Computed values

According to optB88-vdW, GeSi3 (space group #10) has a formation enthalpy of 0.02 eV/atom.
At the SevenNet-0 (machine-learned potential) level, Y4P3F3 (space group #10) shows a cell volume per atom of 22.2 Å³ per atom.
According to GFN1-xTB (tight binding), GeSi4 (space group #8) has a cell volume per atom of 22.4 Å³ per atom.
According to PBE+D3(BJ), ReW3Se8 (space group #187) (-0.8% uniaxial strain along [11-20]) has a mean density of states in a window of roughly ±0.4 eV centred on EF of 0.247 states/eV per atom, a spin polarization ratio near the Fermi energy of 7.34 %, a maximum site-projected spin moment of 0.148 μB, an E_strain of 0.574 meV per atom and a uniaxial stress (tension positive) of -1.167 GPa.
According to GLLB-SC, WO3 (tungstia) (space group #129) (+4.5% shear strain between [001] and [110]) (remark: doubtful) has a directionally averaged hole effective mass (harmonic mean) of 1.677 m0.
At the PBEsol level, a sheet of SnTaVS6 shows a work function Φ of 5.54 eV.
According to WC, SnC (tin monocarbide) (space group #186) (+3% uniaxial strain along [1-100]) has a computed minimum direct energy gap of 0.695 eV.
According to GFN1-xTB (tight binding), IrCoNi2Si4 (space group Pm) (+1.2% biaxial strain in the (001) plane) (remark: doubtful: it relaxed to a cell whose proportions differ from the given one's by over 8%) has an E_strain of 2.476 meV per atom and an avg. in-plane stress (+ = tension) of 2.173 GPa.